With r2SCAN, we obtain for cubic Ru$_2$GaAl (space group #225) an elastic constant C$_{44}$ of 133.7 GPa, a VRH Poisson's ratio of 0.286, a v$_L$ (polycrystal) of 6.368 km s⁻¹, a polycrystalline shear wave velocity of 3.485 km s⁻¹ and a Debye characteristic temperature from elastic data of 487.3 K.

Calculations on trigonal In$_3$Al$_3$P$_5$N (space group #156) with PET-MAD-S 1.6 (machine-learned potential) yield an elastic constant C$_{44}$ of 34.33 GPa, a VRH Poisson's ratio of 0.282, a Vickers hardness predicted by an empirical model of 6.168 GPa, a v$_L$ (polycrystal) of 5.886 km s⁻¹, a polycrystalline shear wave velocity of 3.244 km s⁻¹ and a Debye characteristic temperature from elastic data of 389.0 K.

Calculations on Pb2CdSnSe4 (space group R-3m) with PBEsol yield an elastic constant C$_{44}$ of 32.68 GPa, a VRH Poisson's ratio of 0.314, a v$_L$ (polycrystal) of 3.468 km s⁻¹, a polycrystalline shear wave velocity of 1.806 km s⁻¹ and a Debye characteristic temperature from elastic data of 202.3 K.

Calculations on RuNiRh (space group I4mm) with SevenNet-0 (machine-learned potential) yield an elastic constant C$_{44}$ of 68.85 GPa, a VRH Poisson's ratio of 0.386, a v$_L$ (polycrystal) of 5.405 km s⁻¹, a polycrystalline shear wave velocity of 2.332 km s⁻¹ and a Debye characteristic temperature from elastic data of 334.6 K.

With PET-OMat-S (machine-learned potential), we obtain for tetragonal TiVRu$_2$Si$_4$ (space group #123) an elastic constant C$_{44}$ of 48.73 GPa, a VRH Poisson's ratio of 0.385, a v$_L$ (polycrystal) of 6.106 km s⁻¹, a polycrystalline shear wave velocity of 2.638 km s⁻¹ and a Debye characteristic temperature from elastic data of 374.9 K.

With r2SCAN, we obtain for tetragonal Sr$_2$Ag$_2$NiO$_2$Se$_2$ (space group #139) (remark: doubtful) an elastic constant C$_{44}$ of 37.81 GPa, a VRH Poisson's ratio of 0.271, a v$_L$ (polycrystal) of 4.446 km s⁻¹, a polycrystalline shear wave velocity of 2.493 km s⁻¹ and a Debye characteristic temperature from elastic data of 314.7 K.

With PET-OMat-S (machine-learned potential), we obtain for tetragonal Y$_2$AuCu$_3$ (space group #99) an elastic constant C$_{44}$ of 16.18 GPa, a VRH Poisson's ratio of 0.366, a v$_L$ (polycrystal) of 3.795 km s⁻¹, a polycrystalline shear wave velocity of 1.744 km s⁻¹ and a Debye characteristic temperature from elastic data of 220.6 K.

Calculations on ZrV2C2 (space group R-3m) with MACE-MPA-0 (machine-learned potential) yield an elastic constant C$_{44}$ of 36.08 GPa, a VRH Poisson's ratio of 0.342, a v$_L$ (polycrystal) of 6.755 km s⁻¹, a polycrystalline shear wave velocity of 3.309 km s⁻¹ and a Debye characteristic temperature from elastic data of 485.5 K.

With PET-MAD-S 1.6 (machine-learned potential), we obtain for trigonal NaLiSnF$_6$ (space group #149) an elastic constant C$_{44}$ of 40.02 GPa, a VRH Poisson's ratio of 0.274, a v$_L$ (polycrystal) of 4.835 km s⁻¹, a polycrystalline shear wave velocity of 2.699 km s⁻¹ and a Debye characteristic temperature from elastic data of 390.6 K.

Calculations on tetragonal magnesium selenate (space group #82) with MACE-MPA-0+D3(BJ) (machine-learned potential) yield an elastic constant C$_{44}$ of 1.30 GPa, a VRH Poisson's ratio of 0.343, a v$_L$ (polycrystal) of 2.394 km s⁻¹, a polycrystalline shear wave velocity of 1.171 km s⁻¹ and a Debye characteristic temperature from elastic data of 149.3 K.

With GFN1-xTB (tight binding), we obtain for tetragonal InAl$_4$P$_3$As$_2$ (space group #119) an elastic constant C$_{44}$ of 12.35 GPa, a VRH Poisson's ratio of 0.370, a Vickers hardness predicted by an empirical model of 2.864 GPa, a v$_L$ (polycrystal) of 5.182 km s⁻¹, a polycrystalline shear wave velocity of 2.355 km s⁻¹ and a Debye characteristic temperature from elastic data of 279.6 K.

Calculations on hexagonal ZrTa$_2$AlC$_2$ (space group #194) with PET-OMAD-S (machine-learned potential) yield an elastic constant C$_{44}$ of 147.9 GPa, a VRH Poisson's ratio of 0.229, a v$_L$ (polycrystal) of 5.845 km s⁻¹, a polycrystalline shear wave velocity of 3.467 km s⁻¹ and a Debye characteristic temperature from elastic data of 477.2 K.

Calculations on hexagonal Mn$_2$CSb (space group #194) with SevenNet-0 (machine-learned potential) (remark: doubtful: it relaxed to a cell whose proportions differ from the given one's by over 8%) yield an elastic constant C$_{44}$ of 12.55 GPa, a VRH Poisson's ratio of 0.413, a v$_L$ (polycrystal) of 4.510 km s⁻¹, a polycrystalline shear wave velocity of 1.738 km s⁻¹ and a Debye characteristic temperature from elastic data of 255.6 K.

Calculations on TaIr2Cu (space group I4/mmm) with PET-MAD-S 1.6 (machine-learned potential) yield an elastic constant C$_{44}$ of 129.2 GPa, a VRH Poisson's ratio of 0.337, a v$_L$ (polycrystal) of 4.403 km s⁻¹, a polycrystalline shear wave velocity of 2.182 km s⁻¹ and a Debye characteristic temperature from elastic data of 298.4 K.

Calculations on cubic Ni$_2$AuSn (space group #225) with PBEsol yield an elastic constant C$_{44}$ of 74.37 GPa and a VRH Poisson's ratio of 0.418.

Calculations on rhombohedral PtNiSi$_4$ (space group #166) with PET-OMat-S (machine-learned potential) yield an elastic constant C$_{44}$ of 19.21 GPa, a VRH Poisson's ratio of 0.431, a v$_L$ (polycrystal) of 4.898 km s⁻¹, a polycrystalline shear wave velocity of 1.704 km s⁻¹ and a Debye characteristic temperature from elastic data of 234.2 K.

With WC, we obtain for hexagonal YPdP (space group #194) an elastic constant C$_{44}$ of 46.48 GPa, a VRH Poisson's ratio of 0.322, a v$_L$ (polycrystal) of 5.332 km s⁻¹, a polycrystalline shear wave velocity of 2.731 km s⁻¹ and a Debye characteristic temperature from elastic data of 344.6 K.

Calculations on IrCuZn4Si2 (space group P-6m2) with PET-OMAD-S (machine-learned potential) yield an elastic constant C$_{44}$ of 22.46 GPa, a VRH Poisson's ratio of 0.369, a v$_L$ (polycrystal) of 4.606 km s⁻¹, a polycrystalline shear wave velocity of 2.097 km s⁻¹ and a Debye characteristic temperature from elastic data of 290.3 K.

With PET-OMAD-S+D3(BJ) (machine-learned potential), we obtain for CuInBr4 (space group I-4) an elastic constant C$_{44}$ of 13.26 GPa, a VRH Poisson's ratio of 0.289, a v$_L$ (polycrystal) of 2.419 km s⁻¹, a polycrystalline shear wave velocity of 1.318 km s⁻¹ and a Debye characteristic temperature from elastic data of 145.2 K.

With PBEsol, we obtain for cubic HfNiCuIn (space group #216) an elastic constant C$_{44}$ of 86.71 GPa, a VRH Poisson's ratio of 0.329, a v$_L$ (polycrystal) of 4.508 km s⁻¹, a polycrystalline shear wave velocity of 2.276 km s⁻¹ and a Debye characteristic temperature from elastic data of 306.2 K.

With PET-OMAD-S (machine-learned potential), we obtain for CoAl4 (space group I4/mmm) an elastic constant C$_{44}$ of 35.39 GPa, a VRH Poisson's ratio of 0.289, a v$_L$ (polycrystal) of 6.500 km s⁻¹, a polycrystalline shear wave velocity of 3.538 km s⁻¹ and a Debye characteristic temperature from elastic data of 485.7 K.

Calculations on rhombohedral Sc$_4$Au$_3$In (space group #166) with PET-OMat-S (machine-learned potential) yield an elastic constant C$_{44}$ of 25.36 GPa, a VRH Poisson's ratio of 0.348, a v$_L$ (polycrystal) of 3.814 km s⁻¹, a polycrystalline shear wave velocity of 1.842 km s⁻¹ and a Debye characteristic temperature from elastic data of 225.3 K.

Calculations on MgZnGaAl2 (space group I4mm) with PET-OMAD-S (machine-learned potential) yield an elastic constant C$_{44}$ of 22.47 GPa, a VRH Poisson's ratio of 0.330, a v$_L$ (polycrystal) of 4.934 km s⁻¹, a polycrystalline shear wave velocity of 2.484 km s⁻¹ and a Debye characteristic temperature from elastic data of 316.4 K.

Calculations on BeAg2PbS4 (space group I-4, tetragonal) with PBEsol yield an elastic constant C$_{44}$ of 24.03 GPa, a VRH Poisson's ratio of 0.369, a v$_L$ (polycrystal) of 4.096 km s⁻¹, a polycrystalline shear wave velocity of 1.868 km s⁻¹ and a Debye characteristic temperature from elastic data of 226.3 K.

Calculations on Ta2NbSi2C5 (space group P3m1) with PET-MAD-S 1.6 (machine-learned potential) yield an elastic constant C$_{44}$ of 83.65 GPa, a VRH Poisson's ratio of 0.283, a v$_L$ (polycrystal) of 6.833 km s⁻¹, a polycrystalline shear wave velocity of 3.759 km s⁻¹ and a Debye characteristic temperature from elastic data of 536.0 K.

With SevenNet-l3i5 (machine-learned potential), we obtain for hexagonal BaSiTeO$_6$ (space group #188) an elastic constant C$_{44}$ of 32.19 GPa, a VRH Poisson's ratio of 0.297, a v$_L$ (polycrystal) of 5.745 km s⁻¹, a polycrystalline shear wave velocity of 3.089 km s⁻¹ and a Debye characteristic temperature from elastic data of 422.0 K.

Calculations on tetragonal CoIn$_2$ (space group #123) with SevenNet-0 (machine-learned potential) yield an elastic constant C$_{44}$ of 15.46 GPa, a VRH Poisson's ratio of 0.387, a v$_L$ (polycrystal) of 3.942 km s⁻¹, a polycrystalline shear wave velocity of 1.690 km s⁻¹ and a Debye characteristic temperature from elastic data of 210.5 K.

With PET-OMat-S (machine-learned potential), we obtain for tetragonal SnNb$_2$GaSb$_2$ (space group #115) an elastic constant C$_{44}$ of 71.02 GPa, a VRH Poisson's ratio of 0.262, a v$_L$ (polycrystal) of 4.809 km s⁻¹, a polycrystalline shear wave velocity of 2.732 km s⁻¹ and a Debye characteristic temperature from elastic data of 329.0 K.

With Stillinger-Weber (force field), we obtain for Cd4SSeTe2 (space group #160) an elastic constant C$_{44}$ of 23.65 GPa, a VRH Poisson's ratio of 0.278, a v$_L$ (polycrystal) of 3.798 km s⁻¹, a polycrystalline shear wave velocity of 2.106 km s⁻¹ and a Debye characteristic temperature from elastic data of 224.9 K.

With PET-OMat-S (machine-learned potential), we obtain for rhombohedral Na$_2$MnSnCl$_6$ (space group #146) an elastic constant C$_{44}$ of 11.41 GPa, a VRH Poisson's ratio of 0.339, a v$_L$ (polycrystal) of 3.840 km s⁻¹, a polycrystalline shear wave velocity of 1.897 km s⁻¹ and a Debye characteristic temperature from elastic data of 213.5 K.

With SevenNet-l3i5 (machine-learned potential), we obtain for tetragonal CsRb$_2$TeF (space group #123) an elastic constant C$_{44}$ of 3.24 GPa, a VRH Poisson's ratio of 0.328, a v$_L$ (polycrystal) of 2.367 km s⁻¹, a polycrystalline shear wave velocity of 1.198 km s⁻¹ and a Debye characteristic temperature from elastic data of 120.1 K.

With PET-OMAD-S (machine-learned potential), we obtain for tetragonal PdCuZn$_2$ (space group #123) (remark: doubtful: it relaxed to a cell whose proportions differ from the given one's by over 8%) an elastic constant C$_{44}$ of 88.01 GPa and a VRH Poisson's ratio of 0.400.